DFT results

formula, symmetry, method, result
Cu2ScLaGe2, "P-3m1, no. 164", r2SCAN, plasma energy 2.58 eV; r.m.s. Fermi speed 3.83 ×10⁵ m/s; product of electrical resistivity ρ and carrier mean free path λ 32.1 ×10⁻¹⁶ Ω m²; minimum unscreened plasma frequency 1.67 eV; maximum Drude plasma frequency 2.92 eV; product of bulk resistivity and mean free path (ρ0λ) along the optimal axis 26.3 ×10⁻¹⁶ Ω m²
Y2RuPd, P4/mmm, r2SCAN, plasma energy 4.77 eV; r.m.s. Fermi speed 6.09 ×10⁵ m/s; product of electrical resistivity ρ and carrier mean free path λ 14.2 ×10⁻¹⁶ Ω m²; minimum unscreened plasma frequency 4.66 eV; maximum Drude plasma frequency 4.98 eV; product of bulk resistivity and mean free path (ρ0λ) along the optimal axis 14.0 ×10⁻¹⁶ Ω m²
Rh2LaCa, "P4/mmm, no. 123", r2SCAN, plasma energy 4.98 eV; r.m.s. Fermi speed 7.75 ×10⁵ m/s; product of electrical resistivity ρ and carrier mean free path λ 15.5 ×10⁻¹⁶ Ω m²; minimum unscreened plasma frequency 3.81 eV; maximum Drude plasma frequency 5.47 eV; product of bulk resistivity and mean free path (ρ0λ) along the optimal axis 13.0 ×10⁻¹⁶ Ω m²
Sn6MgSr, "Amm2, no. 38", r2SCAN, plasma energy 3.87 eV; r.m.s. Fermi speed 6.22 ×10⁵ m/s; product of electrical resistivity ρ and carrier mean free path λ 22.5 ×10⁻¹⁶ Ω m²; minimum unscreened plasma frequency 3.46 eV; maximum Drude plasma frequency 4.21 eV; product of bulk resistivity and mean free path (ρ0λ) along the optimal axis 19.8 ×10⁻¹⁶ Ω m²
Pd4Hf3Sc, "Pm, no. 6", r2SCAN, plasma energy 2.96 eV; r.m.s. Fermi speed 2.93 ×10⁵ m/s; product of electrical resistivity ρ and carrier mean free path λ 18.0 ×10⁻¹⁶ Ω m²; minimum unscreened plasma frequency 2.62 eV; maximum Drude plasma frequency 3.17 eV; product of bulk resistivity and mean free path (ρ0λ) along the optimal axis 15.2 ×10⁻¹⁶ Ω m²
AuNi3Ca2Ge4, "P-4m2, no. 115", r2SCAN, plasma energy 4.78 eV; r.m.s. Fermi speed 5.68 ×10⁵ m/s; product of electrical resistivity ρ and carrier mean free path λ 12.7 ×10⁻¹⁶ Ω m²; minimum unscreened plasma frequency 3.14 eV; maximum Drude plasma frequency 5.41 eV; product of bulk resistivity and mean free path (ρ0λ) along the optimal axis 9.82 ×10⁻¹⁶ Ω m²
CsPuSeF2, Cmcm, r2SCAN+rVV10, plasma energy 0.31 eV; r.m.s. Fermi speed 2.44 ×10⁵ m/s; minimum unscreened plasma frequency 0.01 eV; maximum Drude plasma frequency 0.40 eV; product of bulk resistivity and mean free path (ρ0λ) along the optimal axis 789 ×10⁻¹⁶ Ω m²; spin polarization of the current 100 %
PdKRbAs, "Ama2, no. 40", r2SCAN+rVV10, plasma energy 2.00 eV; r.m.s. Fermi speed 3.84 ×10⁵ m/s; product of electrical resistivity ρ and carrier mean free path λ 49.1 ×10⁻¹⁶ Ω m²; minimum unscreened plasma frequency 0.42 eV; maximum Drude plasma frequency 3.35 eV; product of bulk resistivity and mean free path (ρ0λ) along the optimal axis 17.7 ×10⁻¹⁶ Ω m²